First-principles data

loss of one H atom from adsorbed CH2CHCH2 to the Ir(211) surface, leaving CH2CHCH* and H* / harmonic transition-state theory on r2SCAN+rVV10//rev-vdW-DF2 (remark: the same calculation in rev-vdW-DF2 missed its lab check on barriers) / log10 of the forward rate coefficient in s⁻¹ at 200 °C: 7.8 / log10 of the forward rate coefficient in s⁻¹ at 300 °C: 8.5 / log10 of the forward rate coefficient in s⁻¹ at 400 °C: 9.1 / 300 °C reverse rate constant per site at unit coverages, log10(k/s⁻¹): 6.9